First-principles data

harmonic transition-state theory on r²SCAN+rVV10//rev-vdW-DF2 predicts that *MoOCl4 → *MoOCl3 + *Cl on Mo(110) predosed with oxygen to 6.2 atoms nm⁻² (supercell area of 1.12 nm²) (remark: the same calculation in rev-vdW-DF2 missed its lab check on clean surfaces' barriers; no saddle, as the path falls straight to the products; may be too fast, as any rise to the separated fragments isn't counted) has a log10 of the reactive sticking coefficient at 300 °C, neglecting site blocking by the layer of 0.0.